Simulation summary

Compound, Symmetry, Functional, Remark, ΔH_mix relative to Ta4InSnC2 (P-6m2) and Ta4InPbC2 (P-6m2) [meV per atom]
Ta8In2SnPbC4, Imm2, r²SCAN+rVV10, doubtful: it includes the strain energy of another functional's geometry, 2.062